DFT results

Formula & Case & Functional & Remark & Result \\
\hline
Be-doped SiGe (F-43m, 7.3×10²⁰ cm⁻³, 3.12% of Si sites substituted) & neutral dopants arranged periodically in an ordered alloy, fixed undoped r2SCAN cell, without spin-orbit interaction & LAK on r2SCAN geometries & not checked against measurements & ratio of free-hole concentration to dopant concentration 2 \\
GaSb (F-43m) with Si on 6.25% of the Sb sites (1.1×10²¹ cm⁻³) & periodic array of neutral dopants, at the undoped r2SCAN+rVV10 lattice, no spin-orbit coupling & HSE06 on r2SCAN geometries & not checked against measurements & ratio of free-hole concentration to dopant concentration 1; theoretical band gap Eg of the undoped host 0.838 eV \\
BAs (F-43m) with Zn on 6.25% of the B sites (2.3×10²¹ cm⁻³) & periodic array of neutral dopants, at the undoped r2SCAN lattice, no spin-orbit coupling & LAK on r2SCAN geometries & not checked against measurements & ratio of free-hole concentration to dopant concentration 1 \\
SiGe (F-43m) with Zn on 6.25% of the Si sites (1.5×10²¹ cm⁻³) & ordered alloy, periodic array of neutral dopants, at the undoped r2SCAN lattice, no spin-orbit coupling & DFT (r2SCAN) & not checked against measurements & ratio of free-hole concentration to dopant concentration 2 \\